r2SCAN+rVV10 run on free-standing (010) slab of antipolar orthorhombic (Pbca) Hf0.5Zr0.5O2 with 6 cation layers, 10.0 × 5.2 × 5.1 Å cell setting, Hf/Zr ordered in alternate layers, substitutional NH on 2 O site(s) per 51 Å² of each surface (remark: not checked against measurements; sensitive to the arrangement of H) finished: absolute value of the vacuum-level discontinuity across the film = 0.16 eV